Simulation summary

With r2SCAN, we obtain for Cs3TlK4S4 in Pm a mean bond length at the Cs site for 13-fold coordination of 3.836 Å and a mean bond length at the Tl site for 13-fold coordination of 3.795 Å.